orthorhombic potassium cyanide [#59] | HSE06+D3 (remark: in the model cell's axes, which needn't be the real crystal's) | elastic constant C11: 29.6 GPa | elastic constant C12: 3.2 GPa | elastic constant C13: 23.1 GPa | elastic constant C33: 44.5 GPa | elastic constant C44: 3.0 GPa | elastic constant C66: 3.9 GPa